Calculations on the (001) surface of Ti2Rh3 (space group I4/mmm) (14.9 Å film) with PBEsol yield an E_surf of 1.88 J/m^2.